DFT results

crystal	symmetry	case	functional	remark	result
thermal ALD growth of molybdenum on the Mo(321) surface from sequential pulses of Mo((CH3)3CN)2(N(CH3)2)2 and then O2	-	doses: 10 Pa for 2 s then 100 Pa for 10 s, with 5 s purges	a mean-field microkinetic model on optB88-vdW//rev-vdW-DF2 (worse than guessing on published processes)	this model missed its lab check; every site acts as a step edge in the model; the model has no sink for the precursor's carbon, so any that stays limits growth; no sign that the precursor is stable; saturation is unsure, as dense layers rebuild the surface	ALD process window, max. temperature (50–400 °C scanned) 400 °C
clean (001) surface of C54-TiSi2	-	reaction C4H10O3P* → C4H10O2P* + O* at a full inhibitor layer of butylphosphonic acid (bound by BuPO3H2 → PC4H10O3* + H*; 3.8 per nm²), 1.57 nm² cell	optB88-vdW//r2SCAN+rVV10	r2SCAN+rVV10 missed its lab check on layers' densities and losses; the products may lie far above their lowest places; the slab has a lower form	ΔE_rxn (adsorbed products) 0.29 eV
product adduct in the gas-phase ligand-exchange reaction of MoF6 with AlI3 to give MoF5I and AlFI2	-	singlet	PW6B95-D3(BJ)//ωB97X-D3(BJ)	not checked against measurements	enthalpy at 298 K with respect to the infinitely separated reactants -86.7 kJ mol⁻¹
wet-etch reaction in which HF in water breaks the Si-Si bond of silicon modeled as a Si(SiH3)2F-SiH3 cluster	-	3 further explicit waters, etchant at 1 mol/L, associative path	ωB97M-V/C-PCM//B3LYP-D4	this method missed its lab check; in ωB97M-V/SMD it lies below a neighboring minimum, so is no barrier from that side	free energy of TS1 (Si–F formation with H transfer) relative to the isolated reactants at 25 °C 47.0 kJ mol⁻¹
a-InGaZnO (In:Ga:Zn = 3:1:1)	-	O atom (bonded to 2 In and 2 Zn at 2.01 to 2.21 Å), defect-free, quenched sample 2	r2SCAN meta-GGA	such values missed their lab check; a learned potential made the glass	¹⁷O C_Q -2.38 MHz; EFG asymmetry parameter η 0.58
hcp cobalt metal	P63/mmc	germanium on a lattice site (Ge_Co)	RPBE	this method missed its lab check	V_rel 2.2 Å3; biaxial strain coefficient of the formation energy, (001) plane, tensile strain positive -38 meV/%; ∂E_form/∂ε for [100] uniaxial loading with free lateral relaxation, tensile strain positive -11 meV/%
Ta(HBr)(NH2)Br3_ad on N-term. ε-TaN(10-11)	-	-	rev-vdW-DF2	this method missed its lab check	energy of formation from Ta(s), HBr(g), NH3(g) and H2(g) -7.20 eV
gas-phase reaction Ge(OMe)4 → GeH(OMe)3 + HCHO	-	-	transition-state theory on ωB97M(2)//PBE0-D3(BJ)	not checked against measurements	log10[k∞(200 °C)/s⁻¹] -17.3; log10[k∞(300 °C)/s⁻¹] -11.8; log10[k∞(400 °C)/s⁻¹] -8.0